Simulation summary

1. Zr2TiZn3 (P4/mmm): PBEsol bulk modulus B 121 GPa
2. TaTcIrAl (F-43m), (110) surface, 6.5 Å film: LDA density of states N(E) averaged over approximately EF ± 0.2 eV 0.820 states/eV per atom
3. Sb₂SnTe₄ (#166), Pt atom occupying a Sb lattice site, 12.5% Pt-doped: r²SCAN+rVV10 cell length a 4.298 Å, c 41.51 Å, ⟨d⟩ from the doped site to its 6 NNs 2.793 Å, relative variation of the volume per atom -2.997 %
4. B₄Zr₃ (#71), (100) face, t_film = 8.0 Å: HSE06 electron work function 3.4 eV
5. AlCoIrTa (#160), neutral antisite Co on the Ir sublattice, relative to the pure elements, supercell of 32 atoms: rev-vdW-DF2 (remark: doubtful: it includes the strain energy of another functional's geometry) E_form 0.6 eV
6. tr6-calcium disilicide, Sr atom occupying a Ca lattice site, site fraction 1/8: optB88-vdW (remark: doubtful: it includes the strain energy of another functional's geometry) substitutional energy 0.0 eV
7. CuS₂Y (#19), (001) face, t_film = 18.5 Å: r²SCAN surface energy per unit area 0.6 J m⁻²
8. TiSiO4 (F-43m): PBEsol bulk modulus B 117 GPa
9. alpha-iron disilicide, Sc atom occupying a Fe lattice site, 25% Sc-doped: PBEsol+DMFT maximum long-time d-shell magnetic moment in the paramagnetic phase 0.681 Bohr magnetons, instantaneous d-shell moment (maximum over sites) 1.755 Bohr magnetons
10. AuHf₂N (#194), Sb atom occupying an Au lattice site, site fraction 1/8: HSE06 density of states N(E) averaged over approximately EF ± 0.4 eV 0.308 states/eV per atom
11. Rh3Co7 (Amm2): GAM density of states N(E) averaged over approximately EF ± 0.2 eV 0.871 states/eV per atom, spin polarization near EF -66.75 %, largest atomic spin magnetic moment 1.950 Bohr magnetons
12. GeLaNPd (#129): PBEsol C33 255.5 GPa, C44 66.47 GPa, Poisson's ratio νH in the Hill approximation 0.329, isotropic aggregate VP 4.984 km/s, shear sound speed (polycrystalline) 2.519 km/s, Debye temperature derived from elastic moduli 326.2 K